formula & symmetry & case & method & remark & result & experiment \\
\hline
monoclinic ThTe3 & #11 & - & r2SCAN+rVV10 & - & density 7.15 g/cm³; energy above competing phases -24 meV/atom; cohesive energy 4.61 eV/atom & density 7.44 g/cm³ (ZrSe3 type, monoclinic, X-ray density, X-ray diffraction) \\
Ge-substituted ATO-type AlPO4 in the H form & - & - & r2SCAN-D4 & - & binding of NH3 119 kJ/mol; binding of H2O 66.3 kJ/mol; binding of PH3 55.0 kJ/mol & - \\
crystal of BP grown at anion share 0.5 and a temperature of 900 °C, with beryllium doping of 10^17 per cm³ & - & - & VASP (PBEsol with hybrid band edges) & an upper limit & log10 of the compensating charge per cm³ 12 & - \\
AlSbO4 & P-421m & - & r²SCAN & - & formation energy -2.31 eV/atom & - \\
CuI with 20% CuBr, doped with 10^15 cm⁻³ Li, grown at 180 °C with anion share 0.72 & - & - & VASP (PBEsol with hybrid band edges) & - & log10 of the holes per cm³ 18.22; acceptor level 0.167 eV & - \\
triclinic Na4TiO4 & #2 & - & r²SCAN & - & formation energy -2.31 eV/atom & - \\
(0001)-oriented rhombohedral CsTi2Se4 surface & #166 & alt. termination & GGA-PBE & - & surface energy 0.40 J/m2 & - \\
monoclinic Mg2AlO2(PO4) & #12 & - & G0W0 from r2SCAN & - & least direct gap by G0W0 from r2SCAN 7.97 eV; excess of the least direct gap over the band gap by G0W0 from r2SCAN 0.01 eV & - \\
rhombohedral Sr2AlNbO6 & #166 & - & r²SCAN & - & net magnetic moment 0.00 μB/atom & - \\
Y3S2F5 & R-3m & - & r²SCAN & - & density 4.02 g/cm³; energy above competing phases 49 meV/atom; cohesive energy 6.02 eV/atom & - \\
Cl|Si2Ge4|H with 3.6×10¹² electrons per cm² & - & - & r²SCAN & - & gate voltage -0.0215 V; capacitance-equivalent thickness 1.72 nm & - \\
triclinic PbGeS2 & #2 & - & r2SCAN+rVV10 & - & energy above competing phases 50 meV/atom & - \\